[r2SCAN+rVV10] RuAs₂P₂ (P2₁/c, #14): magnetization M = 0.00 μ_B/atom
[r2SCAN] InTi4N3 (P-6m2): magnetization M = 0.00 μ_B/atom